According to DFT (PBE), YScGa2N4 in Cm has a volume of 11.9 Å³ per atom.
At the AM05 level, AlSrSi in P-6m2 shows a density of states within about 0.2 eV of the Fermi level of 0.412 states/eV per atom and a mean Fermi velocity of 5.815 10⁵ m/s.
At the DFT (PBEsol) level, B₄P₃N in P-43m shows a hole mass (harmonic mean over directions) of 0.270 m_e.
At the DFT (PBEsol) level, NiHf₃Si₄ in Pm (at 7.5 GPa) shows a volume of 15.0 Å³ per atom.
At the DFT-LDA level, RuNi in P4/mmm (remark: without LO-TO splitting) shows a highest zone-center phonon of 250 cm⁻¹.
According to DFT-LDA, NiCoO₂ in P2/m (-2.4% biaxial strain in the (001) plane) has a longest distance from Co to its first shell of neighbours of 2.096 Å and a strain normal to the (001) plane of 2.283 %.
At the r2SCAN meta-GGA level, Hf₅N₅O₂ in C2/m (-0.5% uniaxial strain along [010]) shows a density of states within about 0.4 eV of the Fermi level of 0.100 states/eV per atom, an energy relative to the unstrained cell of 0.513 meV/atom and a uniaxial stress, positive in tension of -2.674 GPa.
According to DFT-LDA, Bi₃Sn₅ in R3m has a formation energy of 0.02 eV per atom.